Calculations on Hf2O3Se (space group #62) with r2SCAN+rVV10 yield a theoretical lowest direct bandgap of 2.94 eV.

Calculations on YFe4Al8 (space group #139) with r2SCAN yield a mass density of 4.62 g/cm^3, a formation energy with respect to competing phases of -28 meV per atom, an E_coh per atom of 4.34 eV atom⁻¹ and a Fermi-level density of states of 0.48 per eV per atom.

Calculations on LiV4OF15 (space group #38) with r2SCAN+U+rVV10 yield an atomic volume of 11 Å³/atom.

Calculations on Y2MnCoSi2 (space group P21/m) with r2SCAN yield a theoretical band-gap energy of 0.0 eV.